Computed values

HfW₂CN₂ (P3m1), under 12 GPa pressure
functional: revTPSS
average volume per atom: 10.4 Å³/atom

WMo₆CrN₈ (Pm), ε_biax = +2% in the (001) plane, all other strains zero
functional: DFT-LDA
theoretical Eg: 0.00 eV

TiTaO4 (Cmmm)
functional: WC
magnetization M: 0.11 Bohr magnetons per atom

InGaPSb (R3m)
functional: DFT (PBE)
wavenumber of the lowest-lying optical phonon at the Brillouin zone centre (negative if imaginary): 49.07 cm^-1

Au₂PdSn₂Sb (P4̄m2)
functional: DFT (PBE)
formation energy: -0.06 eV atom⁻¹

ordered Mg₀.₁₂₅Zn₀.₈₇₅O (C2/m)
functional: PET-OMAD-S (machine-learned potential)
average volume per atom: 9.7 Å³/atom

In₂Cu (Fm3̄m), under uniaxial strain of +1.6% in the [001] direction
functional: PET-OMat-S (machine-learned potential)
ΔE vs. the undeformed cell: 0.971 meV atom⁻¹
stress along the uniaxial loading direction (positive for tension): 0.896 GPa

RhCu (P6̄m2)
functional: DFT (PBEsol)
remark: without LO-TO splitting
highest optical phonon frequency at Γ: 265 cm^-1

GaAl₃P₂As₂ (Pm), under uniaxial strain of +0.8% in the [001] direction
functional: GLLB-SC
remark: doubtful
average electron effective mass: 0.31 mₑ

Cu2AlGaS4 (I-4), -1% biaxial strain in the (001) plane
functional: PBE+D3
hole conductivity effective mass (directional harmonic mean): 0.528 mₑ

Pd₃Fe (R3̄m), keeping the Ni₃Fe lattice
functional: revTPSS
theoretical Eg: 0.00 eV
measured: unstrained Pd3Fe (Pm-3m): band gap 0 eV (a metal, no gap)

Hf₃CN₂ (P2/m)
functional: PET-OMAD-S (machine-learned potential)
Voigt–Reuss–Hill shear modulus: 167.9 GPa
polycrystalline Young's modulus (Hill): 412.1 GPa
Poisson's ratio from the Hill-averaged bulk and shear moduli: 0.227
vL (polycrystal): 5.897 km s⁻¹
transverse wave speed cT in a polycrystalline solid: 3.505 km s⁻¹
elastic-constant Debye temperature TD: 509.7 K

Cu₂InAlO₄ (P6̄m2), under uniaxial strain of +1% in the [0001] direction
functional: DFT (PBEsol)
average Poisson strain: -0.376 %

Hf₇V (P6̄m2), (0001)-plane biaxial strain: -1%
functional: PET-OMAD-S (machine-learned potential)
ΔE vs. the undeformed cell: 2.048 meV atom⁻¹
mean in-plane stress σ∥ (positive = tensile): -1.597 GPa

Pb2TiVS6 (Pmm2)
functional: r2SCAN meta-GGA
magnetization M: 0.10 Bohr magnetons per atom

CaF2-type cobalt disilicide
functional: DFT (PBE)
D(E) averaged from about 0.2 eV below to about 0.2 eV above EF: 0.348 states/eV per atom
avg. Fermi velocity vF: 7.426 10⁵ m/s